dissociation of adsorbed CH₃CH(CH)O into adsorbed CH₃CHCH and O on Si/Ti-terminated C54 TiSi₂(131) (a < b < c setting); optB88-vdW//rev-vdW-DF2 (remark: the same calculation in rev-vdW-DF2 missed its lab check); energy barrier for the surface reaction from the adsorbed initial state 0.64 eV
the transition state of the gas-phase abstraction Rh(EtCp)(CO)2 + NH2 → Rh(cyclo[C(CHCH3)CHCHCHCH])(CO)2 + NH3, doublet path; ωB97X-D3(BJ); magnitude of the imaginary vibrational frequency 1655 1/cm; net charge of the first reactant fragment from Hirshfeld population analysis 0.10 e; integrated spin density on the atoms of reactant 1 0.42
oxidative attack of HO₂⁻ on the Si–Si bond of the SiF₃–SiH₂F cluster model of Si in water, with 3 extra water molecules treated explicitly, 1 mol L⁻¹ etchant, oxidation via a multistep mechanism; PBE0-D3(BJ)/SMD//B3LYP-D4 (remark: this method missed its lab check); relative Gibbs energy of the post-reaction complex (25 °C, separated reactants as zero) -624.8 kJ mol⁻¹
hydroxylated m-ZrO₂(1̄11) slab with 4.5 bridge-bonded OH per nm² of surface, O atom (bonded to H and S; donating an H bond to O) of intact adsorbed MeSO3H, surface concentration Γ = 0.75 nm⁻²; r²SCAN+rVV10 (remark: at best metastable, as a reacted form is lower; a bond of the surface opens); d_O-H 1.08 Å; d_O-S 1.54 Å; donated H-bond length (H···O) 1.37 Å; vertical distance above the highest heavy atom of the adsorbate-free surface 1.6 Å
indium gallium oxide (amorphous, 1 In per 2 Ga), In atom (bonded to 5 O; 3.58 Å from the defect) at an O vacancy (charge 0; the missing O was bonded to 2 Ga; nearest metals Ga at 1.6 Å, Ga at 1.7 Å, Ga at 2.6 Å, In at 3.3 Å and In at 3.5 Å); DFT-r2SCAN (remark: such values missed their lab check, which had only other elements; a learned potential made the glass); ¹¹⁵In NMR quadrupolar coupling parameter C_Q -196 MHz; quadrupolar asymmetry 0.70
reaction Mo(PhEt)2* → Mo(PhEt)* + PhEt* on Mo(110) precovered with 1.1 PhEt per nm², 1.75 nm² cell, PhEt: ethylbenzene; RPBE//rev-vdW-DF2 (remark: only an estimate, as no saddle converged; the reactant is unbound in this method, so this means little); energy barrier for the surface reaction from the adsorbed initial state 1.05 eV
protonolysis reaction BCl₃(g) + CH₃SH(g) → BCl₂SCH₃(g) + HCl(g); transition-state theory with Eckart tunneling on ωB97M-V//ωB97X-D3(BJ) (remark: this method missed its lab check on rates); log10 k at 100 °C (high-pressure limit, k in cm³ molecule⁻¹ s⁻¹) -23.7; log10 k at 200 °C (high-pressure limit, k in cm³ molecule⁻¹ s⁻¹) -21.6; log10 k at 300 °C (high-pressure limit, k in cm³ molecule⁻¹ s⁻¹) -20.2; log10 k at 400 °C (high-pressure limit, k in cm³ molecule⁻¹ s⁻¹) -19.2
bare Pd(111) slab, C atom (bonded to 3 H and Si; one of 2 alike) of intact adsorbed SiMe2(NMe2)2, surface concentration Γ = 0.95 nm⁻²; r²SCAN ΔSCF on r²SCAN+rVV10 geometries (remark: not checked against measurements); work-function-corrected C 1s BE shift (adsorbate-free surface Φ added) relative to C bonded to 3 H and Si in gas-phase Me2Si(NMe2)2 -0.07 eV; initial-state part of the C 1s shift (relative to C bonded to 3 H and Si in gaseous SiMe2(NMe2)2, after adding the adsorbate-free surface's work function) 2.04 eV; final-state (screening) part of the C 1s shift (relative to C bonded to 3 H and Si in gaseous SiMe2(NMe2)2, after adding the adsorbate-free surface's work function) -2.11 eV
gas-phase dissociation ScPhCl2 → ScCl2 + Ph; r²SCAN-D4//ωB97X-D3(BJ) (remark: not checked against measurements); dissociation energy at 0 K 3.38 eV
OH-covered monoclinic HfO₂(1̄11) (2.3 terminal OH nm⁻², 2.3 bridging OH nm⁻²), band of the bend of OH bonded to two Hf (the highest in wavenumber of 4 such; one mode per cell) at the reacting site after the step O-H* + O-Hf(OH)3* → (O)2Hf(OH)2* + H2O (earlier: HfCl4 binds at O-H and loses Cl as HCl, then H2O replaces the grafted group's Cl with OH, releasing HCl (three times)), 1.3 nm² per periodic cell; rev-vdW-DF2 (remark: such values missed their lab check in r2SCAN+rVV10; the product may have lower forms); ν̃_harm 1064 1/cm
iPrOH adsorbed on fluorinated bixbyite In2O3(111), with 3.4 bridging F per nm², non-dissociative adsorption, θ = 0.56 nm⁻²; ωB97M-V//r²SCAN+rVV10 (remark: not checked against measurements); adsorption energy, defined as E(adsorbate/surface) − E(surface) − E(free adsorbate) -1.46 eV
a-Ga₂O₃, Ga atom (bonded to 4 O at 1.85 to 1.88 Å), defect-free, melt-quenched sample 6; r²SCAN with semicore states (remark: such values missed their lab check; a learned potential made the glass); ⁷¹Ga quadrupole coupling constant (C_Q) 8.5 MHz
protonolysis reaction MoOCl₃F(g) + HF(g) → MoOCl₂F₂(g) + HCl(g); transition-state theory with Eckart tunneling on r²SCAN-D4//ωB97X-D3(BJ) (remark: the same calculation in ωB97M-V missed its lab check on rates); log10 k at 100 °C (high-pressure limit, k in cm³ molecule⁻¹ s⁻¹) -15.5; log10 k at 200 °C (high-pressure limit, k in cm³ molecule⁻¹ s⁻¹) -15.0; log10 k at 300 °C (high-pressure limit, k in cm³ molecule⁻¹ s⁻¹) -14.7; log10 k at 400 °C (high-pressure limit, k in cm³ molecule⁻¹ s⁻¹) -14.5
GaN(0001) with a 3:4 F:top-layer Ga ratio, after substitution of 1.9 N nm⁻² by 3 F apiece, reaction N(surface) + 3/2 F2(g) → 3 F(surface) + 1/2 N2(g), 1.05 nm² slab cell; HSE06//r²SCAN+rVV10 (remark: not checked against measurements; the polar slab has an unscreened field); avg. reaction energy, zero to current coverage -9.73 eV
CH₃CHCH₂N(CH₃)CH₃(a) → CH₃N(CH₃)CH₂CHCH₂(a) + H(a) on the Al-terminated (101̄1) face of Ni₂Al₃; harmonic transition-state theory on RPBE//rev-vdW-DF2 (remark: the barrier may be too low, as DFT didn't follow the whole path); decadic logarithm of the forward rate coefficient in s⁻¹ at 200 °C -2.8; decadic logarithm of the forward rate coefficient in s⁻¹ at 300 °C 0.0; decadic logarithm of the forward rate coefficient in s⁻¹ at 400 °C 1.9; log10 k_b (s⁻¹ per site, unit coverages) at 300 °C -1.3
(CH₃)₃CNH₂* → CH₃C(CH₂)(CH₃)NH₂* + H* on Ru(0001) precovered with 4.9 C₂H₅/nm², slab cell with a surface area of 1.02 nm²; harmonic transition-state theory on optB88-vdW//rev-vdW-DF2 (remark: the same calculation in rev-vdW-DF2 missed its lab check on clean surfaces' barriers; the layer rearranges into a higher form than its reference, and a lower one may exist; the layer has a lower arrangement that the search missed; the search may have missed a lower arrangement of the layer; may be too fast, as any rise to the separated fragments isn't counted); decadic logarithm of the forward rate coefficient in s⁻¹ at 200 °C 4.8; decadic logarithm of the forward rate coefficient in s⁻¹ at 300 °C 6.1; decadic logarithm of the forward rate coefficient in s⁻¹ at 400 °C 7.0
reaction Ir(CH2CHCHCH2)(Cp)* → Ir(CH2CHCCH2)(Cp)* + H* on Ir(111) precovered with 5.6 CO per nm², slab cell with a surface area of 1.61 nm²; harmonic transition-state theory on r²SCAN+rVV10//rev-vdW-DF2 (remark: the same calculation in rev-vdW-DF2 missed its lab check on clean surfaces' barriers; the barrier may be too low, as DFT didn't follow the whole path; any barrier to entering the layer is left out; the saddle is mainly another motion than the bond's breaking; may be too fast, as any rise to the separated fragments isn't counted); log10 of the reactive sticking probability at 300 °C, assuming no blocking by the layer 0.0
amorphous InGaZnO₄ with a low mass density of 4.75 g cm⁻³, O atom (bonded to 2 In and 1 Ga; 3.44 Å from the defect) at an O vacancy (charge +2; the missing O was bonded to 2 Ga and 2 Zn; nearest metals Ga at 1.7 Å, Zn at 2.1 Å, Ga at 2.5 Å, Zn at 2.7 Å and Ga at 3.1 Å); HSE06 on r²SCAN geometries (remark: such values missed their lab check; a learned potential made the glass; includes a lasting rearrangement of the glass); oxygen-17 quadrupolar coupling C_Q -5.47 MHz
polar orthorhombic (Pca21) HfO2 with Al on 12.5% of the cation sites and compensating vacancies on 3.12% of the O sites, (111) film at -2% biaxial strain, one quasi-random Hf28Al4O62 cell, uniform polarization reversal with oxygen crossing the cation planes, through Pbcm; r²SCAN+rVV10 (remark: a more distorted form of the stress-free polar phase is lower); average anion displacement during polarization switching, measured against the cations 0.829 Å; effective charge of an anion over its travel -2.03 e
InAlP₂ (P-4m2) doped with tin to 3.4×10²⁰ cm⁻³ (3.12% of the indium sites), neutral dopants arranged periodically in an ordered alloy, fixed undoped r2SCAN cell, without spin-orbit interaction; LAK on r²SCAN geometries (remark: not checked against measurements; its carriers are neither clearly free nor bound); conduction valley energy at k = 0.21·Z (from Γ) relative to the CBM in the undoped host 0.137 eV; R-valley energy referenced to the CBM in the undoped host 0.323 eV; doping-induced change in the R conduction-valley energy relative to the CBM 0.031 eV
rutile TiO2 in P42/mnm, Os on Ti's site, net spin 3 μB at charge +1 and 2 μB at charge 0; DFT-r2SCAN (remark: depends on the cell's size; such energies were too low in their lab check); vertical defect-to-conduction-band transition energy, initial charge 0 1.36 eV
subsurface N interstitial in TiSi(210) (Si/Ti termination), axes b < c < a, 1.0 N atoms/nm², most stable site 2.15 to 4.3 Å deep; rev-vdW-DF2 (remark: this method missed its lab check on pure metals); incorporation energy of N with μ_N = E(NH₃) − 3/2 E(H₂) (gas-phase molecules, negative when exothermic) 0.73 eV; energy relative to the N adatom 1.12 eV
amorphous SiBCN with 8% H (modelled as Si28B24N54C8H10), reaction Si-C + CH3OH → Si-OCH3 + H-C of one molecule with one Si-C bond, mean over 3 typical bonds; rev-vdW-DF2 on r²SCAN+rVV10 geometries (remark: barely checked against measurements; the glass is a bond-switching model; this glass's gap and easiest reactions may be those of defects; probably about 0.2 eV too low, to judge by coupled cluster on molecules; many such bonds gave no path; at some sites the attacked bond doesn't fully break); relative TS energy ΔE_TS (w.r.t. the gas-phase reactant and guest-free glass) 3.69 eV
Al₃Pt₂ in P3̄m1, #164, free-standing (101̄0) slab, 1.9 nm thick,, thickness 16 atomic layers, two Al-terminated surfaces, T = 300 K, I ∥ [12̄10], resolved by atomic-sphere weights; DFT-r2SCAN; ballistic conductance projected onto layer 1 from the top (Al), normalised to the total 1.8 %; ballistic conductance projected onto layer 2 from the top (Al + Pt), normalized to the total 7.1 %; ballistic conductance projected onto layer 3 from the top (Al + Pt), normalized to the total 8.0 %; ballistic conductance projected onto layer 4 from the top (Al), normalised to the total 1.0 %; ballistic conductance projected onto layer 5 from the top (Al + Pt), normalized to the total 10.2 %; ballistic conductance projected onto layer 6 from the top (Al + Pt), normalized to the total 10.7 %
hydroxylated α-Al₂O₃(0001), with 15.3 bridging OH per nm², reaction O-H* + ZrI4 → O-ZrI3* + HI (first ligand exchange), A_cell = 1.37 nm²; r²SCAN+rVV10; final length of the Zr-O bond formed in the reaction 1.97 Å
interstitial H near the interface of SiO2 on Si(001), 0.5 Å into the Si from interface 1, bonded to 1 O at charge +1, bonded to 1 Si at charge -1; DFT-HSE06 (remark: one site in one model; its depth differs with its charge; this method missed its lab check); Fermi energy relative to the Si VBM at which charge states +1 and 0 are equally stable 0.66 eV; CTL (+1/0) depth below the Si CBM 0.47 eV; thermodynamic transition level ε(+1/0) relative to the valence band maximum of amorphous SiO₂ 4.26 eV; E_c − E(+1/0), amorphous SiO₂ 3.22 eV; Fermi energy relative to the Si VBM at which charge states 0 and -1 are equally stable 0.84 eV; CTL (0/-1) depth below the Si CBM 0.28 eV
a-InGaZnO (In:Ga:Zn = 2:3:1), O atom (bonded to 1 In and 2 Ga; 3.94 Å from the defect) at an O vacancy with one H 6.0 Å away (charge -1; as H on metal; the missing O was bonded to 1 In and 2 Ga; the metals nearest to the vacant site are In at 2.0 Å, Zn at 2.3 Å, Ga at 2.5 Å, Ga at 3.0 Å and In at 3.1 Å); LAK on r²SCAN geometries (remark: such values missed their lab check; a learned potential made the glass; it may ionize in a larger cell; metals trap two of the electrons, and in HSE06 such forms are almost never as stable as charge +1); oxygen-17 quadrupolar coupling C_Q 5.08 MHz
gallium zinc oxide (amorphous, 2 Ga per 1 Zn), O atom (bonded to 3 Ga; 2.77 Å from the defect) at an O vacancy holding one H (charge +1; as H on metal; the missing O was bonded to 2 Ga and 1 Zn; nearest metals Zn at 1.9 Å, Ga at 2.0 Å, Ga at 2.5 Å, Ga at 3.1 Å and Ga at 3.2 Å); LAK on r²SCAN geometries (remark: such values missed their lab check; a learned potential made the glass); oxygen-17 quadrupolar coupling C_Q 6.21 MHz
MgO in Fm-3m, Hg on Mg's site, charge -1, spin 1/2, about Oh symmetry, nucleus: O with 6 Mg at 2.08 to 2.13 Å, 4.74 Å from the atom with the most spin, mean of 24 alike; r²SCAN on HSE06 geometries; ¹⁷O nuclear quadrupole coupling e²Qq/h 0.50 MHz; Voronoi spin population of the atom 0.002 electrons
reaction Ru(Me-amd)2(CO)2* → Ru(Me-amd)2(CO)* + CO* on Al-terminated RuAl(100) precovered with 1.9 Me-amd per nm², 1.61 nm² cell, Me-amd: N,N'-dimethylacetamidinate; rev-vdW-DF2 (remark: this method missed its lab check on clean surfaces' barriers; any barrier to entering the layer is left out; DFT didn't follow the whole path); E_TS − E(gas-phase reactant) -1.10 eV
clean (0001) surface of Co, reaction AlCl3 → AlCl2* + Cl* (dissociative adsorption), in-plane supercell area 0.84 nm²; rev-vdW-DF2//r²SCAN+rVV10 (remark: r2SCAN+rVV10 missed its lab check on barriers; a barrierless path may exist; a higher saddle may lie on the way; other bonds change too; the saddle covers only a later part of the step; the saddle covers only part of the step; the saddle may be that of another motion); reverse barrier 0.30 eV
the aqueous cleavage of the Zr-O bond of Zr(OH)3-OZr(OH)3 (a cluster model of ZrO2) by OH⁻, 2 further explicit waters, etchant at 1 mol/L, hydrolysis; ωB97M-V/C-PCM//B3LYP-D4 (remark: this method missed its lab check; the change with temperature is unreliable; the metal has fewer neighbors than in many solids, so may react far more easily than its film; the metal may hold too few waters; ωB97M-V's barriers on metals are below measured ones; forms with a further bridge, which can be much lower, were left out); decadic logarithm of the Eyring–Polanyi rate per bond in s⁻¹ at 80 °C with etchant at 1 mol dm⁻³ 2.5